DFT results

Within DFT (r2SCAN), amorphous Ni52B40P8 (remark: a learned potential made the glass; this method failed its lab check) is found to have a total thermal conductivity λ at T = 100 K of 1.76 W m⁻¹ K⁻¹, a total thermal conductivity λ at T = 150 K of 2.51 W m⁻¹ K⁻¹, a total thermal conductivity λ at T = 200 K of 3.20 W m⁻¹ K⁻¹, a total thermal conductivity λ at T = 250 K of 3.84 W m⁻¹ K⁻¹, a total thermal conductivity λ at T = 400 K of 5.75 W m⁻¹ K⁻¹ and a total thermal conductivity λ at T = 500 K of 7.03 W m⁻¹ K⁻¹.

B–C–N–H glass (63 at.% B, 7 at.% C, 12 at.% N and 18 at.% H, mass density 1.759 g cm⁻³) was studied in r2SCAN+rVV10 (remark: a learned potential made the glass), where its p equals -1.3 GPa.

As$_7$Sb$_9$Se$_{84}$ glass was studied in r2SCAN+rVV10 (remark: a learned potential made the glass; this method failed its lab check; its conductivities tend to be low), where its AF thermal conductivity at 300 K equals 0.135 W m⁻¹ K⁻¹ and its thermal diffusivity α at 300 K equals 0.105 mm²/s.

Within r2SCAN+rVV10, Ge$_{0.54}$Ti$_{0.4}$Hf$_{0.06}$O$_2$ glass (remark: a learned potential made the glass) is found to have a density (d) of 4.081 g/cm^3, a modulus of elasticity in tension of 66.973 GPa, an average number of nearest neighbors per cation of 4.630, a mean bond length ⟨d⟩ of 1.835 Å and a ΔE$_f$ of -2.446 eV/atom.